Computed values

| Formula | Method | Remark | Result |
|---|---|---|---|
| reaction AlCpCl2* → AlCl2* + (Cp)* on Al-terminated Ni2Al3(10-11) | harmonic transition-state theory on optB88-vdW//rev-vdW-DF2 | the same calculation in rev-vdW-DF2 missed its lab check on barriers | log10(kf/s⁻¹) at 200 °C 8.5; log10(kf/s⁻¹) at 300 °C 8.9; log10(kf/s⁻¹) at 400 °C 9.2; log10 kb (s⁻¹ per site, unit coverages) at 300 °C 7.2; log10 of the reactive uptake coefficient per gas-surface collision at T = 300 °C 0.0 |
| diffusion of the pair of substitutional Ti and a vacancy on Ru sites along the Σ3 (111)[1-10] symmetric tilt grain boundary in CsCl-type RuAl | RPBE | not checked against measurements; the defect's lowest form includes an antisite, and might come apart; not relaxed in its magnetic state | defect segregation energy, E_seg, from the RuAl bulk to the boundary (negative for attraction) -1.08 eV |